Simulation summary

crystal  symmetry  case  theory  remark  specific surface energy [J/m2]  lab value
stishovite (SiO$_{2}$)  -  (100) facet, 8.5 Å thick  MS2  doubtful: it includes the strain energy of another functional's geometry  1.37  SiO2 (phase not stated): mean surface energy = 0.3 J/m²
In  I-43d  (001) surface, 3.9 Å film  PET-OMat-S (machine-learned potential)  -  0.39  In (phase not stated): mean surface energy = 0.674 J/m² (high temperature, printed temperature unit doubtful)
tetragonal LiNiO$_{2}$  No. 141  (001) facet, 8.3 Å thick  r2SCAN meta-GGA  doubtful: it includes the strain energy of another functional's geometry  1.59  -
tetragonal Pb$_{2}$SSe  No. 129  (100) facet, 8.6 Å thick  PET-OMat-S (machine-learned potential)  -  0.22  -